Computed values

With r2SCAN+rVV10, we obtain for a surface O atom (bonded to 3 Hf; 3.3 Å below the adsorbate-free surface's top heavy atom; one of 3 alike) beside intact adsorbed ZrCp(NMe2)3 on monoclinic HfO<sub>2</sub> (-111) surface after fluorination (18.3 × 10¹⁴ F atoms/cm²) (θ = 0.76 nm⁻²) (remark: the surface is metastable, as it has a lower form; partly dissociated, with a bond stretched by over 18%; a bond of the surface opens) a smallest bond length d(O–Hf) of 2.03 Å and a length of the longest oxygen–hafnium bond of 2.15 Å.